Simulation summary

AgCl (P6_3/mmc) by DFT (r2SCAN) → energy relative to the rock-salt phase 37.72 meV per atom
CsCl (F-43m) by DFT-PBE (remark: doubtful: it includes the strain energy of another functional's geometry) → energy relative to the rock-salt phase 91.15 meV per atom
h-MgO by DFT-PBE (remark: doubtful: it includes the strain energy of another functional's geometry) → energy relative to the rock-salt phase 38.64 meV per atom
GeTe (Ibam) by rev-vdW-DF2 → energy relative to the rock-salt phase 161.8 meV per atom
orthorhombic GeS (Pnma) by vdW-DF-C09 → energy relative to the rock-salt phase -12.09 meV per atom
PbTe (P6_3/mmc) by MACE-MPA-0 (machine-learned potential) → energy relative to the rock-salt phase 88.50 meV per atom
RbBr (F-43m) by DFT (r2SCAN) (remark: doubtful: it includes the strain energy of another functional's geometry) → energy relative to the rock-salt phase 138.7 meV per atom
alpha-GeSe (Pnma) by rev-vdW-DF2 → energy relative to the rock-salt phase -2.64 meV per atom
ZrC (P-6m2) by WC (remark: doubtful: it includes the strain energy of another functional's geometry) → energy relative to the rock-salt phase 737.9 meV per atom
cinnabar-type CdTe (P3221) by r²SCAN+D4 (remark: doubtful: it includes the strain energy of another functional's geometry) → energy relative to the rock-salt phase -57.64 meV per atom
δ′-NbN (P63/mmc), started as NiAs type by PET-OMAD-S (machine-learned potential) → energy relative to the rock-salt phase 0.50 meV per atom
CaS (F-43m) by revPBE+D3(BJ) → energy relative to the rock-salt phase 407.3 meV per atom
CsCl-type CsBr (Pm-3m) by DFT (LDA) (remark: doubtful: it includes the strain energy of another functional's geometry) → energy relative to the rock-salt phase -32.68 meV per atom
NaI (P6_3/mmc) by PET-OMAD-S (machine-learned potential) (remark: doubtful: it includes the strain energy of another functional's geometry) → energy relative to the rock-salt phase 42.14 meV per atom
CuCl (P4/nmm) by DFT (r2SCAN) (remark: doubtful: it includes the strain energy of another functional's geometry) → energy relative to the rock-salt phase -70.03 meV per atom
zinc-blende VN (F-43m) by PET-OMAD-S (machine-learned potential) → energy relative to the rock-salt phase 199.3 meV per atom
PbSe (Cmcm) by r²SCAN+rVV10 (remark: doubtful: it includes the strain energy of another functional's geometry) → energy relative to the rock-salt phase 40.34 meV per atom
zinc-blende ScN (F-43m) by DFT (LDA) (remark: doubtful: it includes the strain energy of another functional's geometry) → energy relative to the rock-salt phase 410.6 meV per atom
wurtzite LiF by DFT (LDA) → energy relative to the rock-salt phase 47.55 meV per atom
YN (P-6m2) by DFT-PBEsol (remark: doubtful: it includes the strain energy of another functional's geometry) → energy relative to the rock-salt phase 474.1 meV per atom
VSe (P6_3mc) by DFT-PBE (remark: doubtful: it includes the strain energy of another functional's geometry) → energy relative to the rock-salt phase 59.13 meV per atom
GeSb (P4/mmm) by LDA (VWN) (remark: doubtful: it includes the strain energy of another functional's geometry) → energy relative to the rock-salt phase 102.9 meV per atom
zinc-blende KCl by DFT-PBE → energy relative to the rock-salt phase 94.96 meV per atom
wurtzite AlN by MEAM (force field) → energy relative to the rock-salt phase -66.22 meV per atom
zinc-blende SrO by DFT-PBEsol → energy relative to the rock-salt phase 183.2 meV per atom
VC (P63/mmc), started as NiAs type by GFN1-xTB (tight binding) → energy relative to the rock-salt phase 139.3 meV per atom
LuTe (P6_3/mmc) by PET-OMat-S (machine-learned potential) → energy relative to the rock-salt phase -55.41 meV per atom